Q: What does DFT (r2SCAN) give for the recoil ejection of CuCl from the surface of initially adsorbate-free Cu(111) slab with Cl added at an areal density of 9.1 nm⁻² (outward-normal kick to the whole CuCl group incl. shared ligands, 9 Cu-Cu, 2 Cu-Cl and 2 Cl-Cu bonds to the surface, Cu 1.60 Å below the highest atom, 0.66 nm² cell, 0 K)?
A: The average QTAIM charge of the Cl atoms directly bonded to it before the impulse is -0.48 e and the average QTAIM charge of the Cu atoms directly bonded to it before the impulse is 0.16 e.